Q: What does DFT (LDA) give for Pb4CdSe2Te3 in Cm, no. 8?
A: The calculated largest energy gap near the Fermi level is 0.432 eV and the calculated electronic gap between occupied and empty levels is 0.432 eV.

Task: estimate the DFT (LDA) result for a neutral Se vacancy (site 1 of 3) in Ge4Se3Te in Pm (32-atom cell).
Answer: calculated largest energy gap near the Fermi level 0.249 eV and calculated electronic gap between occupied and empty levels 0.249 eV

Task: estimate the r²SCAN0 result for Lu4Hf3O12 in P-1.
Answer: calculated largest energy gap near the Fermi level 7.285 eV and calculated electronic gap between occupied and empty levels 7.285 eV

Q: What does r²SCAN+D3(BJ)-ATM give for the Rh_Si defect in zircon (ZrSiO4) (1/6 substitution)?
A: The calculated largest energy gap near the Fermi level is 1.332 eV and the calculated electronic gap between occupied and empty levels is 1.134 eV.
In the lab, undoped ZrSiO4 (body-centred tetragonal, I41/amd) shows a band gap of 6.5 eV (approximate).

Q: What does GW (G₀W₀@r²SCAN) give for MgNiO3 in R-3, no. 148?
A: The calculated largest energy gap near the Fermi level is 2.811 eV and the calculated electronic gap between occupied and empty levels is 2.811 eV.

Task: estimate the MS2 result for ordered Zr0.75Ti0.25O2 in I-42m, no. 121.
Answer: calculated largest energy gap near the Fermi level 3.829 eV and calculated electronic gap between occupied and empty levels 3.829 eV

Q: What does DD-PBE0 give for the Bi_Mg defect (site 2 of 2) in Mg2ZnS3 in Cc, no. 9 (1/12 substitution)?
A: The calculated largest energy gap near the Fermi level is 1.803 eV, the calculated electronic gap between occupied and empty levels is 1.803 eV, the net spin magnetic moment per cell is 1 μB and the maximum site-projected spin moment is 0.305 μB.

Task: estimate the DFT-PBEsol result for the neutral V_Sr defect in SrTeO4 in I41/a, no. 88 (periodic cell with 24 atoms).
Answer: calculated largest energy gap near the Fermi level 1.263 eV and calculated electronic gap between occupied and empty levels 0.000 eV

Q: What does PBEsol+D3(BJ) give for In2Ga2S3Te in P3m1?
A: The calculated largest energy gap near the Fermi level is 0.404 eV and the calculated electronic gap between occupied and empty levels is 0.404 eV.

Q: What does B3PW91 give for the neutral O_i defect in CdRhF6 in R-3, no. 148 (periodic cell with 32 atoms) (remark: doubtful)?
A: The calculated largest energy gap near the Fermi level is 2.301 eV.

Q: What does r²SCAN+D3(BJ) give for the neutral Cu_i defect in BaP2O4H4 in Ccce, no. 68 (periodic cell with 44 atoms)?
A: The calculated largest energy gap near the Fermi level is 2.013 eV and the calculated electronic gap between occupied and empty levels is 0.853 eV.

Q: What does DFT (LDA) give for MgVI4 in R-3m?
A: The calculated largest energy gap near the Fermi level is 0.818 eV and the calculated electronic gap between occupied and empty levels is 0.818 eV.